DFT results

| formula | space group | theory | theoretical bandgap [eV] |
|---|---|---|---|
| Mg2TaN3 | Cmc21 | hybrid DFT (HSE06) | 4.23 |
| BiGeTe3 | P-31m | hybrid DFT (HSE06) | 0.83 |
| aluminum tin fluoride (AlSnF5) | Immm | hybrid DFT (HSE06) | 4.90 |
| barium tin oxide (Ba3Sn2O7) | I4/mmm | hybrid DFT (HSE06) | 3.63 |
| barium calcium germanide (BaCaGe) | Pnma | hybrid DFT (HSE06) | 0.67 |
| O1 Se3 Zn4 | P-43m | DD-RSH-CAM with spin-orbit coupling | 1.72 |
| La3BiO7 | Cmcm | evGW0 | 3.32 |
| In1 S1 Te1 | P2_1/c | r2SCAN+rVV10 | 0.11 |